First-principles data

Formula & Symmetry & Functional & Density of states N(E) averaged over approximately E$_{F}$ ± 0.2 eV [states/eV per atom] & Spin polarisation in the vicinity of the Fermi level [%] & Largest single-site spin moment (m$_{max}$) [μ_B] \\
\hline
Co$_{4}$Fe$_{5}$Pd & No. 83 & DFT-r2SCAN & 0.643 & -59.33 & 3.159 \\